DFT results

We ran DFT (r2SCAN) on FeMoTi2 [P4/mmm] and found that its reflectance at 450 nm is 53 %, its reflectance at 550 nm is 53 %, its reflectance at 633 nm is 55 % and its reflectance at 650 nm is 56 %. When In2Pd6Sb [P-62m] is calculated with DFT (r2SCAN), the reflectance at 450 nm is 51 %, the reflectance at 550 nm is 60 %, the reflectance at 633 nm is 58 % and the reflectance at 650 nm is 58 %.